{"formula": "Pca2₁ Hf0.5Zr0.5O2 with Y on 6.25% and Ta on 6.25% of the cation sites", "case": "coherent with the (001) plane of the polar phase at 0% biaxial strain, in its own most stable orientation, one SQS supercell (Hf14Zr14Y2Ta2O64)", "xc": "r2SCAN+rVV10", "remark": "not checked against measurements", "shortest lattice parameter of the pseudocubic cell [Å]": 5.050, "pseudocubic lattice parameter bpc, with apc ≤ bpc ≤ cpc [Å]": 5.073, "longest edge of the pseudocubic cell [Å]": 5.255}
{"formula": "reaction Ru(C6H6)(chd)* → Ru(chd)* + C6H6* on Ru(10-15) precovered with 11.8 H per nm²", "case": "1.69 nm² cell, chd: 1,3-cyclohexadiene", "xc": "rev-vdW-DF2", "remark": "this method missed its lab check on clean surfaces' barriers", "transition-state energy referenced to the vapour-phase reactant [eV]": -2.30}
{"formula": "an O vacancy in amorphous In-Al oxide (In:Al = 2:1)", "case": "Fermi level at the conduction band minimum, against ½O2", "xc": "r2SCAN", "remark": "a learned potential made the glass; not checked against measurements; some of its traps are shallow in r2SCAN, and may ionise in a larger cell", "standard deviation of the defect formation energy across sites (q = 0) [eV]": 0.52}
{"formula": "the gas-phase abstraction Rh(EtCp)(cod) + CH3 → Rh(cyclo[C(CHCH3)CHCHCHCH])(cod) + CH4", "case": "cod: 1,5-cyclooctadiene", "xc": "ωB97X-D3(BJ)", "length of the newly formed C–H bond in the second product [Å]": 1.10, "Mayer bond order of the new C-H bond in the second product": 1.00, "Hirshfeld atomic charge of C in the second reaction product [e]": -0.17}
{"formula": "an O vacancy near the interface of monoclinic ZrO2(001) on amorphous SiO2", "case": "0.6 Å into the amorphous SiO2 from interface 2, at a site bonded to 1 Si + 1 Zr", "xc": "HSE06", "remark": "one site in one model; this method missed its lab check", "Fermi contact coupling of 29Si at the atom carrying the most spin, charge state +1 [MHz]": -946.4}
{"formula": "gaseous Ti(NHtBu)(OMe)3⁻", "case": "doublet, anion of: (tert-butylamido)trimethoxotitanium", "xc": "ωB97X-D3(BJ)", "Ti Hirshfeld charge [e]": 0.46, "net Hirshfeld charge of the tert-butylamide ligand [e]": -0.35, "least positive Hirshfeld partial charge on a methoxide ligand [e]": -0.40, "most positive Hirshfeld (stockholder) charge on a coordinated methoxy group [e]": -0.36, "Hirshfeld ρs(Ti)": 0.89, "Hirshfeld spin population of the NHtBu ligand": 0.05}
{"formula": "the aqueous equilibrium [Y(H2O)8]³⁺ + C10H12N2O8⁴⁻ ⇌ [Y(C10H12N2O8)(H2O)2]⁻ + 6 H2O", "case": "ligand, in any protonation state: ethylenediaminetetraacetate", "xc": "PBE0-D3(BJ)/SMD//B3LYP-D4 with 12 explicit outer waters", "remark": "the same calculation in ωB97M-V/SMD missed its lab check; the method's mean absolute error on like measurements is 3.3 log units", "base-10 logarithm of the binding constant K at 25 °C": 38.7}
{"formula": "non-crystalline Ta2O5 with 4.7 surface OH per nm²", "case": "reaction O-H* + O-TaCl4* → (O)2TaCl3* + HCl (later ligand exchange; following O-H* + TaCl5 → O-TaCl4* + HCl; the grafted Ta is bonded to one O of the surface; one surface proton has also moved), in-plane supercell area 1.27 nm²", "xc": "transition-state theory on RPBE//r2SCAN+rVV10", "remark": "r2SCAN+rVV10 missed its lab check on barriers; may be largely strain; one patch of a glass that a learned potential made", "log10 of k in 1/s for the activated step at a temperature of 100 °C": 3.2, "log10 of k in 1/s for the activated step at a temperature of 200 °C": 5.1, "log10 of k in 1/s for the activated step at a temperature of 300 °C": 6.4, "log10 of k in 1/s for the activated step at a temperature of 400 °C": 7.2}